Compound	Symmetry	Case	Functional	Remark	Result
trigonal C2 K2 Pd1	P-3m1, trigonal	(10-10)-plane biaxial strain: -2.25%, cell clamped out of plane	r²SCAN	doubtful	me* 0.35 mₑ
orthorhombic ordered Ta0.25Nb0.75N	Imm2, orthorhombic	-	revPBE	-	calculated bandgap 0.0 eV